Computed values

O_i point defect near the interface of a-Al2O3 on a-SiO2, 5.5 Å from interface 1 in a-SiO2, bonded to 2 Si for q = +1 and to 2 Si for q = -2
functional: HSE06
remark: one site in one model; a metastable level; includes a wider rearrangement of the stack; the defect moves or rebonds away from this site; not converged with the cell's size; its depth differs with its charge; this method missed its lab check
Et − Ev (0/-1), a-Al2O3: 2.46 eV
(0/-1) charge transition level below the CBM of amorphous Al2O3: 2.98 eV
Et − Ev (0/-1), a-SiO2: 2.98 eV
(0/-1) charge transition level below the CBM of amorphous SiO2: 4.50 eV
Et − Ev (-1/-2), a-Al2O3: 0.90 eV
(-1/-2) charge transition level below the CBM of amorphous Al2O3: 4.54 eV